Calculated properties

hydrogen transfer from cyclo[CH2CH2CH2CH2CH2]* to the mixed Si–Ti-terminated C54-TiSi2(131) surface (axes a < b < c), giving cyclo[CH2CH2CH2CH2CH]* + H* by harmonic transition-state theory on RPBE//rev-vdW-DF2 (remark: the reactant is unbound in this method, so this means little) → log10(k1/s⁻¹), forward step, T = 200 °C 3.8, log10(k1/s⁻¹), forward step, T = 300 °C 5.3, log10(k1/s⁻¹), forward step, T = 400 °C 6.3
(Zn, Ta) co-doped anatase TiO2 (2 Zn_Ti + 4 Ta_Ti in 12 f.u.), most stable configuration found, fully relaxed cell by r2SCAN+rVV10 (remark: this method missed its lab check; these methods wrongly put other TiO2 phases below rutile) → E − E_rutile 39.5 meV per formula unit
initially bare AlN(10-10), after adsorbing 4.3 F per nm², 0.93 nm² cell by r2SCAN+rVV10 (remark: a rebuilt layer, which a real surface needn't reach) → mean net atomic charge (Bader) of added F with 1 Al neighbors -0.89 e, average F-Al distance for added F with 1 bonded Al neighbors 1.655 Å
layered hexagonal (held flat) ZnO with Ge on 4.17% of the cation sites and compensating vacancies on 4.17% of the cation sites, stress-free, one quasi-random Zn44Ge2O48 cell by r2SCAN+rVV10 → mean Bader charge on Zn atoms 1.31 e, mean Bader charge on Ge atoms 2.45 e, mean Bader charge on O atoms -1.31 e
a single Os adatom on bare TaC(100) by transition-state theory on r2SCAN+rVV10 (remark: this method missed its lab check on barriers) → hopping rate per path in the easiest direction at 25 °C 360000 s⁻¹, hopping rate per path in the easiest direction at 100 °C 6.4e+06 s⁻¹, hopping rate per path in the easiest direction at 250 °C 1.7e+08 s⁻¹, hopping rate per path in the easiest direction at 400 °C 1e+09 s⁻¹
water-induced Si–N bond scission in aqueous SiF3-N(CH3)SiH3 (a molecular model of SiCN), 3 additional explicit water molecules, pure water, associative mechanism by DLPNO-CCSD(T)/CBS//B3LYP-D4 plus ωB97M-V/SMD solvation (remark: this method missed its lab check; no saddle was found, so a constrained structure stands in for it) → G_rel of the 3rd TS (Si-N bond-breaking step, T = 25 °C, zero at isolated reactants) -7.8 kJ mol⁻¹
Mo (Im-3m, #229), vacancy-assisted Os migration, on the Mo sublattice, in a pair with one Mo vacancy by RPBE on r2SCAN geometries (remark: not checked against measurements) → migration barrier in all three dimensions 1.19 eV, energy of the highest solute–vacancy exchange transition state above the lowest-energy solute–vacancy pair 1.19 eV, vacancy–solute binding energy, positive for attraction 0.37 eV
fluorinated α-Al2O3 (0001) surface with an F coverage of 10.2 nm⁻², ligand transfer F* + AlCl2(CH3) → Cl* + AlFCl(CH3), which hands Cl to a top Al atom (originally bonded to 2 O and 2 F), 1.37 nm² surface cell by r2SCAN+rVV10 (remark: this method missed its lab check on barriers; a higher saddle may lie on the way; a lower path may exist; the starting site has a lower form) → activation barrier relative to the adsorbed state 0.65 eV, apparent activation barrier relative to the separated reactants -1.03 eV, reverse reaction barrier with the products still adsorbed 0.40 eV